Computed values

When an O atom (bonded to 1 Ga and 2 Zn; 3.91 Å from the defect) at interstitial H (charge +1; as a hydroxyl; nearest metals In at 2.5 Å, Zn at 2.6 Å, Zn at 2.8 Å, Ga at 2.9 Å and Zn at 3.2 Å) in amorphous InGaZnO4 of low density (5.53 g/cm³) is calculated with r2SCAN meta-GGA (remark: not checked against measurements; a learned potential made the glass; without the cell's charged background, about 0.2 eV higher per unit of positive charge; with the core hole its sign may differ), the initial-state O 1s binding energy relative to the average for oxygen in the defect-free film is 0.04 eV and the initial-state chemical shift of the O 1s XPS binding energy from the same atom's defect-free value is -0.31 eV.